DFT results

## NbMoS4 [P-6m2]
rVV10 results
B_0: 56 GPa

## orthorhombic Fe-Ni-Cd-Zn compound FeNiCdZn [Pmm2], ε_biax = +1.2% in the (001) plane
PBE results
unit-cell edge length a: 2.788 Å
b-axis length: 4.425 Å
unit cell dimension c: 4.715 Å
theoretical density: 8.345 g cm⁻³
average nearest-neighbour interatomic distance: 2.636 Å
shortest Ni–neighbor distance in the first coordination shell: 2.563 Å

## orthorhombic Ti-Al compound TiAl2 [Cmmm], (001)-plane biaxial strain: -3.6%, cell clamped out of plane
PET-OMAD-S (machine-learned potential) results
lowest zone-centre optic mode frequency (negative when imaginary): 239.4 cm⁻¹

## tetragonal ordered In0.5Al0.5Sb [P-4m2], [100] axis strained uniaxially by -0.5%
PBEsol results
V/N: 31.8 Å³ per atom